formula  symmetry  system  theory  density of electronic states g(E) within roughly 0.2 eV on either side of the Fermi level [states/eV per atom]  average Fermi velocity [10⁵ m/s]  strain energy [meV per atom]  longitudinal stress in uniaxial tension (+) or compression (−) [GPa]
W (tungsten)  Im-3m  -1.5% uniaxial strain along [111]  r2SCAN meta-GGA  0.389  8.485  5.459  -7.161